According to B3LYP-D4/C-PCM with 12 explicit outer waters, aqueous [AuCl2(H2O)2]⁺ (square planar, singlet) has an average first-shell Au–Cl distance of 2.289 Å, an Au–water bond distance (avg.) of 2.048 Å, a number of hydrogen bonds accepted from the solute by outer-shell water molecules of 4 and a number of solute–outer water hydrogen bonds with the solute as acceptor of 1.